## CaSiF6 in Fm-3m
r2SCAN+D3(BJ) results
calculated width of the largest electronic gap close to EF: 8.295 eV
calculated energy separation between the highest filled and lowest empty states: 8.295 eV